Simulation summary

| compound | symmetry | case | functional | remark | result |
|---|---|---|---|---|---|
| Al₃Ni₅ | Cmmm | V_Ni–Nᵢ complex, V_Ni on the 2a site, axes chosen with a < b | r²SCAN | not checked against measurements | formation energy relative to the most stable N site in the extreme Ni-rich limit, where a native defect has zero formation energy 1.02 eV; formation energy relative to the most stable N site in the extreme Al-rich limit, where a native defect has zero formation energy 0.69 eV; formation energy relative to the most stable N site, at the midpoint of the chemical potential range 0.85 eV |
| AlPd | P2₁3 | V_Al–Nᵢ complex | GGA-PBEsol | not checked against measurements | formation energy relative to the most stable N site in the extreme Pd-rich limit, where a native defect has zero formation energy 0.59 eV; formation energy relative to the most stable N site in the extreme Al-rich limit, where a native defect has zero formation energy 2.43 eV; formation energy relative to the most stable N site, at the midpoint of the chemical potential range 1.39 eV |
| diplatinum silicide (Pt₂Si) | I4/mmm | reconfigured defect derived from N substituting for Pt | RPBE | not checked against measurements; a host atom left its site as it relaxed | formation energy relative to the most stable N site in the extreme Pt-rich limit, where a native defect has zero formation energy 0.21 eV; formation energy relative to the most stable N site in the extreme Si-rich limit, where a native defect has zero formation energy 0.00 eV; formation energy relative to the most stable N site, at the midpoint of the chemical potential range 0.00 eV |
| copper dialuminide (CuAl₂) | I4/mcm | V_Al–Nᵢ complex | RPBE | not checked against measurements | formation energy relative to the most stable N site in the extreme Cu-rich limit, where a native defect has zero formation energy 0.79 eV; formation energy relative to the most stable N site in the extreme Al-rich limit, where a native defect has zero formation energy 1.17 eV; formation energy relative to the most stable N site, at the midpoint of the chemical potential range 0.98 eV |